| Crystal | System | Theory | Remark | ΔE_max of the proposed path (covered − clean surface, gas-phase reference) [eV] |
|---|---|---|---|---|
| reaction Ru(chd)(CO)3* → Ru(cyclo[CH2CHCHCHCHCH])(CO)3* + H* on Al-terminated RuAl(100) precovered with 4.3 C2H5 per nm² | 1.61 nm² cell, chd: 1,3-cyclohexadiene | r2SCAN+rVV10//rev-vdW-DF2 | the same calculation in rev-vdW-DF2 missed its lab check on clean surfaces' barriers; the barrier may be too high, as the path starts above the reactants' lowest state; no saddle was found on the path; it binds differently on the clean surface | 1.96 |
| the reaction Si2H6* → SiH3SiH2* + H* on Si-terminated TaSi2(10-12) precovered with 9.2 Cl per nm² | 1.53 nm² cell | r2SCAN+rVV10//rev-vdW-DF2 | the same calculation in rev-vdW-DF2 missed its lab check on clean surfaces' barriers; the layer has a lower arrangement that the search missed; the surface itself rearranges; counts from the reactant's rearranged layer; the top may be too high, as its layer is in a higher form than the reactant's; may include a further rebuilding of the surface; the layer is metastable; no saddle was found on the path; it binds differently on the clean surface; the clean surface's value is doubtful | 2.68 |
| reaction SiH4* → SiH3* + H* on Si-terminated MnP-type RhSi(011) (axes b < a < c) precovered with 4.4 PF3 per nm² | slab area 1.58 × 10⁻¹⁴ cm² per cell | RPBE//rev-vdW-DF2 | no saddle was found on the path; it binds differently on the clean surface | 0.45 |